Calculated properties

Crystal; Space group; Case; Theory; Remark; Result; expt.
ordered Cd0.5Hg0.5Se0.5Te0.5; No. 156; -; DFT (r2SCAN); -; "lattice constant a 4.505 Å; lattice constant c 7.363 Å"; -
Al3Ga2InP6; No. 6; Zn_Ga defect (site 2 of 2), sublattice concentration 1/4; PET-OMAD-S (machine-learned potential); -; substitution energy 0.85 eV; -
tetragonal silver indium diselenide; -; -; DFT (LDA); -; energy of formation -0.36 eV per atom; formation enthalpy = -241.8 kJ/mol
ordered In0.5Al0.5P0.5Sb0.5 (11-20) surface; No. 156; thickness t = 6.4 Å; DFT-PBE; -; ionization potential 4.94 eV; -
Fe6Co4NiPt; C2/m; -; WC; -; "density of states within about 0.4 eV of the Fermi level 1.047 states/eV per atom; spin polarisation near the Fermi level -47.80 %; largest spin moment on one atom 2.646 μB"; -
Cd2GeO8Sn2; No. 2; vanadium substitutional on Sn, sublattice concentration 1/4; DFT (r2SCAN); -; "net spin moment of the cell 1 μB; largest spin moment on one atom 1.017 μB"; -
Sb2Se2Te; No. 166; 2D sheet, layer count 1; PBE+D3(BJ); -; "mean distance to the nearest neighbour 2.868 Å; height between the outermost atoms 7.176 Å; lattice constant a 4.071 Å"; -
boron nitride; No. 42; 2D sheet, 2 layers thick; rev-vdW-DF2; -; "mean distance to the nearest neighbour 1.450 Å; height between the outermost atoms 3.340 Å; mean spacing of the layers 3.339 Å"; -
ordered Ga0.5Al0.5N (11-20) surface; No. 156; thickness t = 9.4 Å; PBE0@PBE; -; computed smallest direct gap 4.340 eV; -
fluorite-type CoSi2; Fm-3m; Ga substituting for Si, 1 in 16; DFT-PBEsol; -; density of states within about 0.4 eV of the Fermi level 0.396 states/eV per atom; -
Ag2CoCu4Ni; No. 6; -; EAM (force field); -; volume 13.3 Å³ per atom; -
HfSSe; No. 187; Te_Se defect, sublattice concentration 1/8; DFT-PBE; doubtful: the average over energy may be far from the value at the Fermi level itself, and can even change the other way; density of states within about 0.4 eV of the Fermi level 0.279 states/eV per atom; -
HfNTi (100) surface; No. 65; thickness t = 10.4 Å; DFT-PBEsol; -; work function 3.63 eV; -
ordered Ge0.625Si0.375; No. 8; neutral Ge_i defect, 32-atom simulation cell, Si-rich chemical potentials; PET-MAD-S 1.6 (machine-learned potential); -; defect formation energy 3.91 eV; -
tellurium (001) surface; No. 221; thickness t = 12.8 Å; PET-OMAD-S (machine-learned potential); -; surface energy 0.13 J/m²; -
Cr2In (110) surface; No. 139; thickness t = 6.4 Å; r²SCAN+rVV10; -; work function 4.67 eV; -
iron(III) antimonate (110) surface; No. 109; thickness t = 9.4 Å; DFT-PBE; -; electron affinity 5.98 eV; -
AsCoLi (001) surface; No. 129; thickness t = 12.1 Å; DFT (r2SCAN); -; surface energy 0.42 J/m²; -
silicon dioxide (100) surface; No. 4; thickness t = 13.1 Å; DFT-PBE; -; ionization potential 6.43 eV; SiO2 (amorphous): ionisation energy = 9.4 eV
MgZnO2; R-3m; -; DFT-PBEsol; -; computed band gap 2.55 eV; Mg0.5Zn0.5O (alloy): band gap = 4.5 eV (film)
zirconium mononitride (10-10) surface; No. 194; thickness t = 11.1 Å; DFT-PBE; -; surface energy 2.04 J/m²; -
Sr4MoWCr2O12; I4/mmm; -; SCAN; "not the ground state; doubtful"; net moment 0.22 μB per atom; -
monoclinic zirconium oxide (001) surface; -; thickness t = 10.4 Å; DFT (r2SCAN); -; ionization potential 7.33 eV; -
ordered PbS0.6Se0.4; No. 166; Ag_Pb defect (next to 6 S), dopant: Ag, 20%; DFT-PBEsol; -; "lattice constant a 4.143 Å; lattice constant c 49.76 Å; mean distance from the doped site to its 6 nearest neighbours 2.716 Å; change in volume per atom -7.834 %"; -
Cd2HgSeTe2 (11-20) surface; No. 156; thickness t = 4.5 Å; DFT-PBEsol; -; electron affinity 3.66 eV; -
AsLiN4NaP; No. 82; neutral O_i defect, supercell of 32 atoms; AM05; -; "computed widest gap near the Fermi level 2.671 eV; computed gap between filled and empty levels 2.671 eV"; -
ordered Li2AuSi0.5Sn0.5; No. 160; -; AM05; -; density of states within about 0.4 eV of the Fermi level 0.245 states/eV per atom; -
ordered PtGe0.5Si0.5; -; (001) slab, thickness ≈ 11 Å, indices referred to the ordered cell, Pb substituted for the outermost Si; vdW-DF-C09; doubtful; density of states within about 0.2 eV of the Fermi level 0.256 states/eV per atom; -
ordered In0.5Ga0.5Se; No. 164; (0001) biaxial strain, ε∥ = -1.2%; PBE+D3(BJ); -; "computed widest gap near the Fermi level 0.673 eV; computed gap between filled and empty levels 0.673 eV"; -
sodium yttrium sulfide (11-20) surface; No. 166; thickness t = 7.9 Å; DFT (r2SCAN); -; ionization potential 5.21 eV; -
CoFe2Ni (001) surface; No. 63; thickness t = 6.2 Å; DFT-PBEsol; -; net moment 2.04 μB per atom; -
ordered Ta0.75Nb0.25SiC2; No. 156; -; DFT (r2SCAN); -; "lattice constant a 3.212 Å; lattice constant c 21.93 Å"; -